First-principles data

formula & system & theory & remark & result \\
\hline
wurtzite ZnO, clean (10$\bar{1}$0) surface & ordered monolayer of the phosphonic acid C11H23O3P (R-PO(OH)2 → RPO3H* + H*, R = undec-10-enyl, H* on a surface anion), 2.39 molecules per nm², 2 per cell & rev-vdW-DF2 & this kind of calculation missed its lab check; such changes were mostly too negative; protons moved, so the layer isn't quite the equation's product & change in work function on coating (the step in the vacuum level, with no band bending) 0.02 eV \\
(110)-oriented GaP surface, otherwise free of adsorbates & reaction CH3* + H* → CH4(g) (recombinative desorption) at two bonded surface atoms (Ga-CH3 and P-H), 1.25 nm² cell & RPBE//r²SCAN+rVV10 & not checked against measurements & reaction energy (to the separated products) -0.38 eV; reaction energy (to the adsorbed products, before desorption) -0.23 eV; desorption energy of the gaseous product -0.15 eV \\
the aqueous oxidation of the Si-Ge bond of SiF3-Ge(GeH3)3 (a cluster model of SiGe) by HO2⁻ & 3 further explicit waters, etchant at 1 mol/L, multistep oxidation & ωB97M-V/SMD//B3LYP-D4 & this method missed its lab check; another path, with a much lower barrier, may be taken instead; ωB97M-V's barriers for Ge and SiGe are far above those from measured etch rates & gas-phase electronic part of the Gibbs energy barrier at 25 °C 9.3 kJ/mol; continuum solvation part of the Gibbs energy barrier at 25 °C 34.6 kJ/mol; zero-point part of the Gibbs energy barrier at 25 °C -6.2 kJ/mol; thermal enthalpy part of the Gibbs energy barrier at 25 °C 0.0 kJ/mol; entropic (-TΔS) part of the Gibbs energy barrier at 25 °C -1.1 kJ/mol \\
pristine tungsten (110) substrate & surface W atom (bonded to 10 W, and to Si of the adsorbate; level with the adsorbate-free surface's top heavy atom; W-W 2.70 to 3.19 Å, W-adsorbate Si 2.75 Å) beside reacted SiI4 (split into Si (on W) and 4 × I (on W)), coverage 0.88 per nm² & RPBE ΔSCF on r²SCAN+rVV10 geometries & its lab check passed, but had no case like this; other products may be lower & core-level W 4f7/2 binding energy (from the Fermi level, calibrated to one measured line) 31.25 eV; core-level W 4f7/2 binding-energy shift (relative to the substrate's own line) -0.14 eV \\
O/Si$_{0.5}$Ge$_{0.5}$(100)-p(2×2) (buckled dimers) at 13.1 O nm⁻², from the clean surface & removal of one surface atom as SiO(g), 1.23 nm² cell & r²SCAN+rVV10 & not checked against measurements; a rebuilt layer, which a real surface needn't reach; an upper bound; one random arrangement of the alloy & removal energy (at the easiest site found, with any ligands taken from the surface) 5.37 eV \\
H diffusion along the Σ7 (0001) twist grain boundary in hcp Ru & - & RPBE & the same calculation in r2SCAN missed its lab check & energy of the substitutional H above the most stable state of H there 1.54 eV; energy of the interstitial H above the most stable state of H there 0.00 eV \\
cassiterite (stannic oxide) & Co$_\text{Sn}$, charge +1, spin 1, about C2v symmetry, nucleus: Sn with 6 O at 2.06 to 2.09 Å, 3.15 Å from the atom with the most spin, mean of 2 alike & r²SCAN on HSE06 geometries & the ground state is unsure & net spin on the atom (in its Voronoi cell) -0.004 electrons \\
monoclinic hafnia & (Sr$_\text{Hf}$–V$_\text{O}$) defect complex, on the O site with 3 Hf neighbours at a mean 2.08 Å, net spin 1 μB at charge +1 and 0 μB at charge 0 & DD-r²SCAN & one charge is never the lowest (negative U); the host also self-traps holes; from an extrapolated curve; such barriers missed their lab check, and real ones can be far lower & classical capture barrier from the configuration-coordinate curves (hole capture at charge 0) 0.01 eV; Marcus capture barrier (hole capture at charge 0) 0.02 eV \\